Boltzmann equation in r2SCAN+rVV10 run on La₂ZrSe₅ (Pnma) finished: relative coherence contribution to the lattice thermal conductivity at 300 K (BTE, r2SCAN) = 17.00 %, ratio of the largest to the smallest principal lattice thermal conductivity at 300 K in r2SCAN with van der Waals interactions = 1.7, κ_lat along the lowest-conductivity axis (T = 300 K, r2SCAN+rVV10) = 1.17 W m⁻¹ K⁻¹, mean relative phonon linewidth at 300 K (dispersion-corrected r2SCAN) = 1.5 %, Tr(κL)/3 at 300 K from DFT (r2SCAN) and the Boltzmann transport equation = 1.63 W m⁻¹ K⁻¹
r2SCAN+rVV10 run on PrYTe₂ (R3̄m) finished: bulk modulus B0 = 66 GPa